First-principles data

crystal & system & theory & remark & ⁶⁷Zn quadrupole coupling constant (C_Q) [MHz] & quadrupole asymmetry parameter η \\
\hline
amorphous mixed oxide of indium, gallium and zinc in the atomic proportions 2:1:2 & Zn atom (bonded to 5 O; to 4 O without the defect; 3.10 Å from the defect) at an O vacancy holding two H (charge +2; as one H on metal and a hydroxyl; the missing O was bonded to 1 In, 1 Ga and 2 Zn; nearest metals Zn at 1.8 Å, Zn at 2.0 Å, Ga at 2.2 Å, In at 2.9 Å and Zn at 3.3 Å) & DFT (r2SCAN) & such values missed their lab check; a learned potential made the glass & 25.3 & 0.45 \\